Computed values

When a surface Ru atom (bonded to 9 Ru, and to Cl and Hf of the adsorbate; level with the adsorbate-free surface's top heavy atom) beside reacted HfCp2Cl2 (split into C10H10ClHf (on Ru) and Cl (on Ru)) on clean (0001) surface of ruthenium (adsorbed at an areal density of 0.99/nm²) is calculated with r2SCAN on r2SCAN+rVV10 geometries (remark: other products may be lower), the Ru Bader charge (ground state) is 0.03 e and the QTAIM charge of Ru in the presence of the core hole, including the hole's charge is -0.24 e.